Simulation summary

At the r2SCAN on r2SCAN+rVV10 geometries level, one He atom in LaAlO₃ with an amorphous structure (at one cell's lowest site, centred 2.56 Å from the nearest atom of the undisturbed glass, closest contacts He to O 2.62 Å and He to O 2.62 Å) (remark: not checked against measurements; a learned potential made the glass) shows a solution energy (from the free gas, negative if bound) of 0.23 eV.
According to r2SCAN meta-GGA, a Ga(W) center in Si₂W (I4/mmm) (element-rich limits at μ_i = μ_i(pure element) or where a vacancy formation energy reaches zero, other compounds neglected) (remark: not checked against measurements; may not be converged with the cell's size) has a solution energy (W-rich, Ga from bulk Ga) of 4.64 eV and a solution energy (Si-rich, Ga from bulk Ga) of 3.71 eV.
According to r2SCAN+rVV10 on rescaled r2SCAN geometries, I bound to the Si vacancy in CoSi (P2₁3) (I coordinated by 7 Co and 6 Si, vacancy formation energy included, I referenced to I2 gas and removed Si to elemental Si) (remark: not checked against measurements) has a solution energy (without zero-point energy) of 6.19 eV and a solution energy (with zero-point energy from r2SCAN) of 6.22 eV.
At the DD-PBE0 on r2SCAN geometries level, an extra Co atom in amorphous MgAl2O4 (charge -1, Fermi level at mid-gap, mean over cells' lowest sites) (remark: not checked against measurements; a learned potential made the glass) shows a solution energy (against a free Co atom) of 1.65 eV.
According to r2SCAN meta-GGA, the bound vacancy–carbon pair in Ta (P4₂/mnm) (the lowest of the inequivalent Ta sites, C next to 7 Ta, host Ta displaced off the lattice sites, including the vacancy's formation, C taken from diamond) (remark: not checked against measurements) has a solution energy (without zero-point energy) of 1.99 eV.
According to r2SCAN meta-GGA, a Pt(Ni) center in Ni₃Si (Pm3̄m) (remark: not checked against measurements) has a solution energy (against bulk Pt and bulk Ni) of 0.17 eV.
At the r2SCAN meta-GGA level, a Ni(Si) center in Mo₃Si (Pm3̄n) (remark: not checked against measurements) shows a solution energy (against bulk Ni and bulk Si) of 1.24 eV.
According to r2SCAN meta-GGA, a Co(Si) center in RuSi (Pm3̄m) (remark: not checked against measurements; a structure wasn't relaxed in its final electronic state; may not be converged with the cell's size) has a solution energy (against bulk Co and bulk Si) of 0.85 eV.
According to RPBE on r2SCAN geometries, a Li(Al) center in AlRh (Pm3̄m) (element-rich limits at μ_i = μ_i(pure element) or where a vacancy formation energy reaches zero, other compounds neglected) (remark: not checked against measurements; may not be converged with the cell's size) has a solution energy (Rh-rich, Li from bulk Li) of -1.48 eV and a solution energy (Al-rich, Li from bulk Li) of 0.11 eV.
At the PBEsol on r2SCAN geometries level, Ti on Pt's site in PtAl2 (Fm-3m) (rich limits set by the pure elements or spontaneous vacancies, ignoring other compounds) (remark: not checked against measurements) shows a solution energy (Pt-rich, Ti from bulk Ti) of 4.35 eV and a solution energy (Al-rich, Ti from bulk Ti) of 1.75 eV.
At the DD-PBE0 on r2SCAN geometries level, an additional Y atom in porous low-k organosilicate (SiCOH) containing two CH3 groups for every three Si (q = 0, ensemble mean over amorphous models, lowest-energy site in each) (remark: not checked against measurements; the glass is a bond-switching model) shows a solution energy (against a free Y atom) of -2.94 eV.
According to r2SCAN meta-GGA, B interstitial in a-Ru₃₇Ta₃₇N₂₆ (largest interstitial voids as initial sites, relaxed, arithmetic mean over sites) (remark: not checked against measurements; a learned potential made the glass) has a solution energy (against bulk B) of 0.20 eV.
At the r2SCAN meta-GGA level, Au on Ti's site in TiSi2 (Cmcm) (remark: not checked against measurements) shows a solution energy (against bulk Au and bulk Ti) of 4.63 eV.
At the optB86b-vdW on r2SCAN geometries level, Na on Si's site in IrSi (Pnma) (remark: not checked against measurements; may not be converged with the cell's size) shows a solution energy (against bulk Na and bulk Si) of 3.51 eV.
At the r2SCAN+rVV10 on r2SCAN geometries level, one excess Co atom in organosilicate low-k dielectric (SiCOH) with 1/4 of bridges as CH₂ (net charge -1, Fermi energy at midgap, cell average over ground-state sites) (remark: not checked against measurements; the glass is a bond-switching model) shows a solution energy (against bulk Co) of 4.26 eV and a solution energy (against a free Co atom) of -0.63 eV.
At the PBEsol on r2SCAN geometries level, an extra Ir atom in amorphous GeO2 (charge -1, Fermi level at mid-gap, mean over cells' lowest sites) (remark: not checked against measurements; a learned potential made the glass) shows a solution energy (against bulk Ir) of 3.80 eV and a solution energy (against a free Ir atom) of -4.57 eV.
According to HSE06 on r2SCAN geometries, an extra Ga atom in silicon-rich hydrogenated amorphous silicon nitride (SiN:H) with 13% H (charge +3, Fermi level at mid-gap, mean over cells' lowest sites) (remark: not checked against measurements; the glass is a bond-switching model) has a solution energy (against a free Ga atom) of 2.27 eV.
At the PBEsol on r2SCAN geometries level, a Ni(Si) center in Pd₂Si (P6̄2m) (most stable of the symmetry-inequivalent sites) (remark: not checked against measurements) shows a solution energy (against bulk Ni and bulk Si) of 2.55 eV.
According to r2SCAN meta-GGA, Au interstitial in a-Zr₄₁Si₁₁N₄₈ (largest interstitial voids as initial sites, relaxed, arithmetic mean over sites) (remark: not checked against measurements; a learned potential made the glass) has a solution energy (against bulk Au) of 0.42 eV.
At the r2SCAN meta-GGA level, K interstitial in a-Ta₄₀W₃₅Si₂₅ (largest interstitial voids as initial sites, relaxed, arithmetic mean over sites) (remark: not checked against measurements; a learned potential made the glass) shows a solution energy (against bulk K) of 5.95 eV.
At the RPBE on r2SCAN geometries level, a Ni(Hf) center in Hf (P6₃/mmc) (remark: not checked against measurements) shows a solution energy (against bulk Ni) of 0.45 eV.
According to RPBE on rescaled r2SCAN geometries, O bound to the Ti vacancy in N₂TaTi (I4₁/amd) (O next to 1 Ti and 2 Ta and 3 N, including the vacancy's formation, O taken from H2O with release of H2, removed Ti referred to the pure element) (remark: not checked against measurements; the real crystal is probably full of vacancies, unlike this ideal one) has a solution energy (without zero-point energy) of 3.93 eV and a solution energy (with zero-point energy from r2SCAN) of 3.75 eV.
According to PBEsol on r2SCAN geometries, an extra V atom in amorphous Ti42Si8N50 (relaxed from the largest voids, mean over sites) (remark: not checked against measurements; a learned potential made the glass) has a solution energy (against bulk V) of -0.85 eV.
According to RPBE on r2SCAN geometries, potassium at the titanium position in Ti3SiC2 (P63/mmc, no. 194) (energetically preferred site among the inequivalent ones) (remark: not checked against measurements) has a solution energy (against bulk K and bulk Ti) of 6.09 eV.